Calculated properties

With r2SCAN+rVV10, we obtain for SiF$_2$ adsorbed on the amorphous Al$_2$O$_3$ surface carrying 7.2 OH per square nanometre (coverage 0.90 × 10¹⁴ cm⁻², molecular state) (remark: one small patch, and a learned potential made the glass; the surface is metastable, as it has a lower form; a bond of the surface opens) a net QTAIM charge of the adsorbate of -0.03 e and an E$_{vac}$(after adsorption) − E$_{vac}$(before adsorption) of 0.25 eV.

With r2SCAN+rVV10, we obtain for TMA on the clean Cu(100) surface (coverage 0.99 × 10¹⁴ cm⁻², molecular state) a net QTAIM charge of the adsorbate of 0.13 e and a work function change upon adsorption of -0.37 eV.

Calculations on IrH(PF$_3$)$_3$ adsorbed on the Ir(111) surface with rev-vdW-DF2 yield a net atoms-in-molecules (AIM) charge of the adsorbate of 0.02 e, an adsorbate-induced work function change, one adsorbate per 1.61 nm² of 0.01 eV and a highest unscaled harmonic adsorbate frequency ω$_{max}$ of 1533 1/cm.

Calculations on atomic Cl adsorbed on Si(100)-(2×1), with one Cl on each dimer atom (coverage of 0.85 nm⁻²) with r2SCAN+rVV10 (remark: a bond of the surface opens; some Bader basins are ill defined) yield a net QTAIM charge of the adsorbate of -0.77 e.

With rev-vdW-DF2, we obtain for Al(C$_2$H$_5$)$_3$(ads) on θ-CuAl$_2$(001) (Al-term., 21.9 Cu/nm² preadsorbed) (slab cell with a surface area of 1.46 nm²) (remark: the surface itself rearranges; the layer rearranges into a lower form than its reference; an adsorbed state may be short-lived; the layer has a lower arrangement that the search missed; the layer is metastable) a net atoms-in-molecules (AIM) charge of the adsorbate of 0.21 e, an adsorption-induced work function change of -0.53 eV and a highest unscaled harmonic adsorbate frequency ω$_{max}$ of 2996 1/cm.

With rev-vdW-DF2, we obtain for Ru(EtCp)2 adsorbed on Al-terminated RuAl(100) precovered with 4.3 C2H5 per nm² (1.61 nm² cell) a net atoms-in-molecules (AIM) charge of the adsorbate of -0.05 e, an adsorption-induced work function change of -0.45 eV and a highest unscaled harmonic adsorbate frequency ω$_{max}$ of 3166 1/cm.

With r2SCAN+rVV10, we obtain for InMe3 adsorbed on α-quartz SiO2(0001) with 9.7 geminal silanols per nm² (coverage 0.70 × 10¹⁴ cm⁻², molecular state) a net QTAIM charge of the adsorbate of 0.00 e and an E$_{vac}$(after adsorption) − E$_{vac}$(before adsorption) of 0.01 eV.

With r2SCAN+rVV10, we obtain for SF$_6$ on a free-standing graphene monolayer (coverage 0.77 × 10¹⁴ cm⁻², molecular state) a net QTAIM charge of the adsorbate of -0.02 e and a work function change upon adsorption of -0.02 eV.

Calculations on SiHCl$_2$ adsorbed on the Mo(321) surface with rev-vdW-DF2 yield a net atoms-in-molecules (AIM) charge of the adsorbate of -0.89 e, an adsorbate-induced work function change, one adsorbate per 1.11 nm² of 0.12 eV and a highest unscaled harmonic adsorbate frequency ω$_{max}$ of 1400 1/cm.

With r2SCAN+rVV10, we obtain for atomic F adsorbed on Ru(0001), with a quarter layer of O in hcp hollows (2×2) (coverage of 0.99 nm⁻²) a net QTAIM charge of the adsorbate of -0.62 e, a work function change upon adsorption of 0.38 eV and an absolute Hirshfeld spin moment of the adsorbate of 0.00 Bohr magnetons.

Calculations on CH3CCH2 adsorbed on Al-terminated γ-TiAl(110) with rev-vdW-DF2 yield a net atoms-in-molecules (AIM) charge of the adsorbate of -2.07 e, an adsorbate-induced work function change, one adsorbate per 1.37 nm² of -0.31 eV and a highest unscaled harmonic adsorbate frequency ω$_{max}$ of 2948 1/cm.

With rev-vdW-DF2, we obtain for CHC adsorbed on Rh(111) precovered with 6.0 O per nm² (1.01 nm² cell) a net atoms-in-molecules (AIM) charge of the adsorbate of -0.39 e, an adsorption-induced work function change of -0.33 eV and a highest unscaled harmonic adsorbate frequency ω$_{max}$ of 3081 1/cm.

With r2SCAN+rVV10, we obtain for Hf(OtBu)4 adsorbed on W(110), with half a layer of O in threefold hollows (2×1) (coverage 0.59 per nm², intact) (remark: at best metastable, as a reacted form is lower in r2SCAN+rVV10) a net QTAIM charge of the adsorbate of 0.07 e and a work function change upon adsorption of -0.82 eV.

With r2SCAN+rVV10, we obtain for SiH3(NiPr2) adsorbed on TiN(111), with a full layer of O in the places of the next N, and H on one O in three (coverage 1.08 per nm², intact) (remark: an idealized termination) a net QTAIM charge of the adsorbate of 0.08 e and a work function change upon adsorption of -0.29 eV.

With rev-vdW-DF2, we obtain for BO adsorbed on the Si-terminated NbSi$_2$(10$\bar{1}$2) surface a net atoms-in-molecules (AIM) charge of the adsorbate of -1.19 e, an adsorbate-induced work function change, one adsorbate per 1.53 nm² of -0.07 eV and a highest unscaled harmonic adsorbate frequency ω$_{max}$ of 1146 1/cm.

With rev-vdW-DF2, we obtain for CH2NCH adsorbed on Al/Ir-terminated IrAl(110) a net atoms-in-molecules (AIM) charge of the adsorbate of -0.58 e, an adsorbate-induced work function change, one adsorbate per 1.02 nm² of -0.75 eV and a highest unscaled harmonic adsorbate frequency ω$_{max}$ of 3123 1/cm.

Calculations on CH3CH2CH adsorbed on Mo/N-terminated β-Mo2N(001) with rev-vdW-DF2 yield a net atoms-in-molecules (AIM) charge of the adsorbate of -0.80 e, an adsorbate-induced work function change, one adsorbate per 1.08 nm² of -0.38 eV and a highest unscaled harmonic adsorbate frequency ω$_{max}$ of 3005 1/cm.

With rev-vdW-DF2, we obtain for CN(ads) on Al$_3$Sc(111) with Al/Sc termination (remark: the surface itself rearranges) a net atoms-in-molecules (AIM) charge of the adsorbate of -2.90 e, an adsorbate-induced work function change, one adsorbate per 1.16 nm² of -0.09 eV and a highest unscaled harmonic adsorbate frequency ω$_{max}$ of 1054 1/cm.

With r2SCAN+rVV10, we obtain for MeCHO adsorbed on hydroxylated monoclinic ZrO2(-111), with 4.5 bridging OH per nm² (coverage 0.75 per nm², intact) (remark: a bond of the surface opens) a net QTAIM charge of the adsorbate of -0.13 e and an E$_{vac}$(after adsorption) − E$_{vac}$(before adsorption) of -0.18 eV.

Calculations on atomic O adsorbed on β-Si3N4(0001) with 6.0 Si-H and 6.0 NH per nm² (coverage of 0.67 nm⁻²) with r2SCAN+rVV10 (remark: at best metastable, as a reacted form is lower in r2SCAN+rVV10; a bond of the surface opens) yield a net QTAIM charge of the adsorbate of -1.08 e, an E$_{vac}$(after adsorption) − E$_{vac}$(before adsorption) of -0.02 eV and an absolute Hirshfeld spin moment of the adsorbate of 0.00 Bohr magnetons.

Calculations on AlCl3 adsorbed on amorphous InGaZnO4 with 6.9 OH per nm² (coverage 0.86 per nm², intact) with r2SCAN+rVV10 (remark: one small patch, and a learned potential made the glass; the surface is metastable, as it has a lower form; a bond of the surface opens) yield a net QTAIM charge of the adsorbate of 0.07 e and an E$_{vac}$(after adsorption) − E$_{vac}$(before adsorption) of 0.90 eV.

Calculations on AlI adsorbed on (110)-oriented, Al/Ni-terminated NiAl after prior adsorption of 7.5 Cl atoms per nm² (slab cell with a surface area of 0.94 nm²) with rev-vdW-DF2 yield a net atoms-in-molecules (AIM) charge of the adsorbate of 1.39 e, an adsorption-induced work function change of 0.35 eV and a highest unscaled harmonic adsorbate frequency ω$_{max}$ of 366 1/cm.

With r2SCAN+rVV10, we obtain for SiH$_4$ adsorbed on a bare InAs(110) slab (coverage 0.64 × 10¹⁴ cm⁻², molecular state) a net QTAIM charge of the adsorbate of -0.01 e and an E$_{vac}$(after adsorption) − E$_{vac}$(before adsorption) of -0.16 eV.

With r2SCAN+rVV10, we obtain for Si2Cl6 adsorbed on bare Ge(100), with buckled dimers (p(2×2)) (coverage 0.78 per nm², intact) (remark: at best metastable, as a reacted form is lower in r2SCAN+rVV10) a net QTAIM charge of the adsorbate of -0.57 e and an E$_{vac}$(after adsorption) − E$_{vac}$(before adsorption) of 0.52 eV.

With rev-vdW-DF2, we obtain for CH$_2$CCHC(CH$_2$)O on the Si-terminated PtSi(011) surface (axes b < a < c) a net atoms-in-molecules (AIM) charge of the adsorbate of -1.98 e, an adsorbate-induced work function change, one adsorbate per 1.58 nm² of -0.35 eV and a highest unscaled harmonic adsorbate frequency ω$_{max}$ of 3174 1/cm.

Calculations on HfCp(NMe2)3 adsorbed on bare Si0.5Ge0.5(100), with buckled dimers (p(2×2)) (coverage 0.82 × 10¹⁴ cm⁻², molecular state) with r2SCAN+rVV10 (remark: partly dissociated, with a bond stretched by over 18%; one random arrangement of the alloy; at best metastable, as a reacted form is lower in r2SCAN+rVV10) yield a net QTAIM charge of the adsorbate of -0.17 e and an E$_{vac}$(after adsorption) − E$_{vac}$(before adsorption) of -1.09 eV.

With r2SCAN+rVV10, we obtain for SiCl$_4$ over fluorinated c-Y$_2$O$_3$(111) (bixbyite, 3.1 F_br per nm²) (coverage 0.52 × 10¹⁴ cm⁻², molecular state) (remark: at best metastable, as a reacted form is lower in r2SCAN+rVV10) a net QTAIM charge of the adsorbate of -0.04 e and an E$_{vac}$(after adsorption) − E$_{vac}$(before adsorption) of 0.64 eV.

Calculations on CH$_2$NCH$_2$(ads) on CoAl(110) with Al/Co termination with rev-vdW-DF2 yield a net atoms-in-molecules (AIM) charge of the adsorbate of -0.84 e, an adsorbate-induced work function change, one adsorbate per 0.91 nm² of -0.52 eV and a highest unscaled harmonic adsorbate frequency ω$_{max}$ of 3049 1/cm.

Calculations on Ta(NH2)Br adsorbed on N-terminated ε-TaN(10-11) with rev-vdW-DF2 yield a net atoms-in-molecules (AIM) charge of the adsorbate of 0.47 e, an adsorbate-induced work function change, one adsorbate per 1.12 nm² of 0.14 eV and a highest unscaled harmonic adsorbate frequency ω$_{max}$ of 3415 1/cm.

Calculations on Ni(CO) on a NiSi(010) surface terminated by both Ni and Si atoms (indexed with b < a < c) with rev-vdW-DF2 yield a net atoms-in-molecules (AIM) charge of the adsorbate of -0.31 e, an adsorbate-induced work function change, one adsorbate per 1.16 nm² of 0.09 eV and a highest unscaled harmonic adsorbate frequency ω$_{max}$ of 2026 1/cm.

With rev-vdW-DF2, we obtain for SiH2F adsorbed on Si-terminated hexagonal MoSi2(10-11) (remark: the surface itself rearranges; a pose with a barely broken bond is lower; some starts fell apart, so it may be short-lived) a net atoms-in-molecules (AIM) charge of the adsorbate of -0.34 e, an adsorbate-induced work function change, one adsorbate per 1.07 nm² of 0.00 eV and a highest unscaled harmonic adsorbate frequency ω$_{max}$ of 2110 1/cm.